DFT results

With GGA-PBEsol, we obtain for hexagonal Ca3BSbO3 (P6_3/mmc, hexagonal) a cell volume per atom of 17.9 Å3/atom.
With HSE, we obtain for FrLaO2 (P63/mmc) a cell volume per atom of 21.7 Å3/atom.
Calculations on Sn6SiC (P3m1) with PET-OMAD-S (machine-learned potential) yield a compression modulus of 53 GPa.
Calculations on La2RuGe (Amm2) with HSE yield an E_f of -0.65 eV per atom.
Calculations on cubic Au3VTe4 (P-43m, cubic) with r²SCAN (remark: doubtful) yield an electron effective mass of 1.43 m0.
With HISS, we obtain for monoclinic CdHg2ZnTe4 (Pm, monoclinic) a directional harmonic mean hole mass ⟨1/mh*⟩⁻¹ of 0.204 m0 and a mixing energy relative to Cd3ZnTe4 and Hg3ZnTe4 in the Pm structure of 1.512 meV atom⁻¹.
Calculations on trigonal ordered Mg0.25Cd0.75S (P3m1, trigonal) (uniaxial strain ∥ [0001]: +1.5%) with r²SCAN yield a cell volume per atom of 24.9 Å3/atom.
With r²SCAN, we obtain for HfV2MoO6 (R3) (remark: doubtful) a magnetic moment per atom of 0.20 μ_B/atom.
With PET-OMAD-S (machine-learned potential), we obtain for tetragonal MgVPd2 (P4/mmm, tetragonal) an E_f of -0.39 eV per atom.
With HSE, we obtain for monoclinic Cu4SnGeS6 (Cm, monoclinic) a cell volume per atom of 19.5 Å3/atom.
With DFT-LDA, we obtain for tetragonal Mg3PtZn2 (P4/mmm, tetragonal) (using the Mg3PtAu2 cell parameters) a density of electronic states g(E) within roughly 0.2 eV on either side of the Fermi level of 0.293 states/eV per atom.
Calculations on tetragonal Al2GeS (I-42d, tetragonal) with PBE0+SOC yield a cell volume per atom of 21.9 Å3/atom.
Calculations on rhombohedral La3BiO6 (R-3, rhombohedral) with PBEsol+D3 (remark: doubtful: it includes the strain energy of another functional's geometry) yield an E_f of -2.96 eV per atom.
Calculations on monoclinic Sn5Se7 (C2/m, monoclinic) with r²SCAN yield a lowest optical phonon frequency at Γ (imaginary shown as negative) of -40.94 cm⁻¹.
Calculations on In4AsPSb2 (I-4) (+2% uniaxial strain along [001]) with MACE-MPA-0+D3(BJ) (machine-learned potential) (remark: without LO-TO splitting) yield an ω_max(Γ) of 310 cm⁻¹.
With r²SCAN-L, we obtain for Bi2Te3-type In2Te3 (R-3m) (-2.4% uniaxial strain along [0001]) a computed bandgap of 0.00 eV. As measured, unstrained In2Te3 (α, F-43m) has a band gap of 1.2 eV (0 K).
Calculations on tetragonal SbBN2 (P-4m2, tetragonal) with PET-MAD-S 1.6 (machine-learned potential) yield an E_f of 0.38 eV per atom.
Calculations on φ-AgIn2 (I4/mcm, tetragonal) (biaxially strained by -4.5% in the (110) plane) with PET-OMAD-S (machine-learned potential) yield a total energy per atom referenced to zero strain of 27.19 meV atom⁻¹ and a mean in-plane normal stress in the tension-positive convention of -4.962 GPa.
Calculations on CaHe2HfF6 (Fm-3m) with r²SCAN (remark: doubtful) yield a directional harmonic mean hole mass ⟨1/mh*⟩⁻¹ of 4.646 m0.
With MACE-MPA-0 (machine-learned potential), we obtain for hexagonal Fe3Sn (biaxially strained by +2.4% in the (0001) plane) (remark: without LO-TO splitting) an ω_max(Γ) of 173 cm⁻¹.
With EAM (force field), we obtain for tetragonal MoPt2Cu (P4/mmm, tetragonal) a compression modulus of 195 GPa.
Calculations on trigonal Au2In2Sb (P-3m1, trigonal) with HSE (remark: without LO-TO splitting) yield an ω_max(Γ) of 133 cm⁻¹.
Calculations on monoclinic indium digermanate (P2_1/c, monoclinic) with HSE yield a mean Ge–neighbor distance (4 nearest neighbors) of 1.742 Å.
Calculations on SrCaPt2Ga2 (P-3m1) with r²SCAN+SOC yield a cell volume per atom of 22.3 Å3/atom.